First-principles data

a-SiO2 (4.1 OH/nm²), reaction O-H* + HfCp2Cl2 → O-Hf(C5H5)Cl2* + CpH (HfCp2Cl2 = dichlorobis(cyclopentadienyl)hafnium) at a full inhibitor layer of bis(dimethylamino)dimethylsilane (bound by SiMe2(NMe2)2 + H* → SiC4H12N* + C2H7N; 2.1 per nm²), surface cell area 1.45 nm² / rev-vdW-DF2//r2SCAN+rVV10 (remark: not checked against measurements; one patch of a glass that a learned potential made; the slab has a lower form) / transition-state energy referenced to the reactants at infinite separation: 1.73 eV / energy barrier with respect to the adsorbed state: 2.54 eV / shift of the transition-state energy by the inhibitor, inhibited less uninhibited surface, each at its best site: 1.52 eV / reaction energy with the products still adsorbed, referenced to the separated reactants: 1.22 eV / reaction energy between isolated reactants and isolated products: 0.54 eV
Zr vacancy on Al-terminated P6/mmm Zr4Al3(0001), lowest-energy termination, no surface reconstruction / RPBE (remark: the same calculation in r2SCAN missed its lab check on pure metals' adatoms; its lowest form is Al vacancy plus Al on Zr's site) / diffusion barrier Em: 2.85 eV / diffusion activation energy including the defect formation energy, for the stoichiometric crystal at 300 °C: 5.83 eV / saddle-point energy relative to the unreconstructed defect: 2.46 eV
LiF(100), reaction Li* + F* + Si(CH3)3(OCH3)(g) → Li vacancy + Li(OCH3)(g) + SiF(CH3)3(g) at a top Li atom (originally bonded to 5 F), 1.18 nm² supercell / HSE06-D3(BJ)//r2SCAN+rVV10 (remark: r2SCAN+rVV10 missed its lab check on which materials etch) / overall reaction energy per atom removed: 4.42 eV
tetragonal (P42/nmc) ZrO2 with Gd on 12.5% of the cation sites and Nb on 12.5% of the cation sites, stress-free, one quasi-random Zr24Gd4Nb4O64 cell / LDA (remark: not checked against measurements) / shortest lattice parameter of the pseudocubic cell: 5.068 Å / median of the three pseudocubic lattice parameters: 5.085 Å / largest of the three pseudocubic cell lengths: 5.127 Å
tetragonal SnO, Br incorporated on the O sublattice, dopant-favourable growth limit, (Δμ_Br, Δμ_O) = (-1.25, -2.93) eV with respect to the elements / r2SCAN+rVV10 with HSE06 band edges + a hydrogenic model with r2SCAN's band mass (remark: an unsure finite-size correction; not converged with the cell's size; not checked against measurements) / ΔEf(q = 0) with the Fermi energy at the VBM: 2.93 eV
glassy InGaZnO4, O atom (bonded to 3 In; 2.62 Å from the defect) at interstitial H (charge +1; as a hydroxyl; nearest metals Ga at 2.5 Å, In at 2.7 Å, In at 2.8 Å, Ga at 3.1 Å and In at 3.1 Å) / LAK on r2SCAN geometries (remark: such values missed their lab check; a learned potential made the glass) / C_Q(¹⁷O): 4.68 MHz
diamond cubic Si (Fd-3m), substitutional Ta dopant, charge +1, atom: Ta with 7 Si at 2.46 to 3.17 Å, part of the defect / HSE06 ΔSCF on r2SCAN geometries (remark: such values missed their lab check, which had only other elements; one k-point can split like atoms by about 0.3 eV; the frozen core may make Ta's shifts 10 to 20% too large) / Ta 4f core-level shift with respect to the tantalum interstitial in the -1 charge state: 2.31 eV
interstitial N at the metastable form of the coincidence interface of C54 TiSi2(001) with N-terminated TiN(111), solute density one per 1.38 nm², 7:19 coincidence cell, 4.2° rotation, TiN strained by -3.1% and -3.6%, cell setting with a shortest and c longest / GGA-PBEsol (remark: the same calculation in r2SCAN missed its lab check; an idealized interface, with no sites tried inside the TiN; the clean interface may be only metastable; the fracture surfaces are metastable; the conductor would break within itself first) / Rice-Wang change in cleavage work per impurity atom (negative when embrittling), impurity left on the TiN side of the cleaved interface: 0.79 eV